DFT results

Q: What does B2GP-PLYP-D3(BJ)//ωB97X-D3(BJ) give for the gas-phase dissociative electron attachment e⁻ + HfCp2(NH2) → HfCp(NH2) + Cp⁻ (remark: not checked against measurements)?
A: The thermochemical reaction threshold ΔE(0 K) is 3.02 eV.

Task: estimate the r2SCAN on r2SCAN+rVV10 geometries result for a free-standing (001) film of 6 cation layers cut from polar orthorhombic (Pca21) ZrO2 (polar axis c, with 2 HCl taken up on each face per 27 Å² cell, faces named by its polarization as cut) (remark: not checked against measurements; the film left that phase as it relaxed, and what it became depends on the search; rough, as the bare film leaves this phase).
Answer: mean HCl uptake energy per molecule, relative to the adsorbate-free film (negative if downhill) -1.488 eV